First-principles data

compound  case  functional  remark  initial-state O 1s binding-energy shift (relative to its element's mean in the defect-free film) [eV]  initial-state O 1s binding-energy shift (relative to the same atom without the defect) [eV]
amorphous In-Ga oxide (In:Ga = 1:2)  O atom (bonded to 2 In and 2 Ga; 2.90 Å from the defect) at interstitial H (charge -1; as H on metal; nearest metals Ga at 1.7 Å, In at 1.9 Å, Ga at 3.1 Å, Ga at 3.2 Å and In at 3.2 Å)  r²SCAN  not checked against measurements; a learned potential made the glass; usually not the lowest form at this charge; includes a lasting rearrangement of the glass; without the cell's charged background, about 0.2 eV higher per unit of positive charge; with the core hole its sign may differ  -0.27  0.04
non-crystalline InGaZnO4  O atom (bonded to 2 Ga and 1 Zn; 2.32 Å from the defect) at an O vacancy with one H 3.5 Å away (charge -1; as H on metal; the missing O was bonded to 3 In and 1 Ga; the metals nearest to the vacant site are In at 1.6 Å, In at 1.8 Å, In at 2.2 Å, Zn at 3.5 Å and Ga at 3.6 Å)  r²SCAN  not checked against measurements; a learned potential made the glass; metals trap two of the electrons, and in HSE06 such forms are almost never as stable as charge +1; without the cell's charged background, about 0.2 eV higher per unit of positive charge; with the core hole its sign may differ  -0.61  -0.28
amorphous gallium zinc oxide with an atomic Ga:Zn ratio of 1:1  O atom (bonded to 2 Ga and 1 Zn; 3.16 Å from the defect) at interstitial H (charge -1; as a hydroxyl; nearest metals Zn at 2.4 Å, Zn at 2.5 Å, Ga at 2.6 Å, Ga at 2.8 Å and Zn at 3.0 Å)  r²SCAN  not checked against measurements; a learned potential made the glass; metals trap two of the electrons; includes a lasting rearrangement of the glass; without the cell's charged background, about 0.2 eV higher per unit of positive charge; with the core hole its sign may differ  -0.26  0.01
amorphous indium zinc oxide with an atomic In:Zn ratio of 2:1  O atom (bonded to 3 In and 1 Zn; 2.96 Å from the defect) at interstitial H (charge -1; as H on metal; nearest metals Zn at 1.8 Å, In at 1.9 Å, Zn at 2.3 Å, Zn at 2.9 Å and In at 3.5 Å)  r²SCAN  not checked against measurements; a learned potential made the glass; usually not the lowest form at this charge; without the cell's charged background, about 0.2 eV higher per unit of positive charge; with the core hole its sign may differ  0.25  0.03
amorphous gallium zinc oxide with an atomic Ga:Zn ratio of 2:1  O atom (bonded to 2 Ga and 1 Zn; 3.92 Å from the defect) at interstitial H (charge -1; as a hydroxyl; nearest metals Ga at 2.4 Å, Ga at 2.4 Å, Ga at 2.7 Å, Zn at 2.8 Å and Ga at 3.1 Å)  r²SCAN  not checked against measurements; a learned potential made the glass; metals trap two of the electrons; includes a lasting rearrangement of the glass; without the cell's charged background, about 0.2 eV higher per unit of positive charge; with the core hole its sign may differ  0.05  0.03